Calculated properties

formula  case  theory  remark  initial-state O 1s binding-energy shift (relative to its element's mean in the defect-free film) [eV]  initial-state O 1s binding-energy shift (relative to the same atom without the defect) [eV]
amorphous InGaZnO4 of low density (5.24 g/cm³)  O atom (bonded to 2 In and 1 Zn; 3.65 Å from the defect) at an O vacancy (charge 0; the missing O was bonded to 1 In, 1 Ga and 1 Zn; nearest metals Zn at 1.7 Å, In at 1.7 Å, Ga at 2.8 Å, In at 3.1 Å and Ga at 3.3 Å)  r2SCAN  not checked against measurements; a learned potential made the glass; with the core hole its sign may differ  0.20  0.01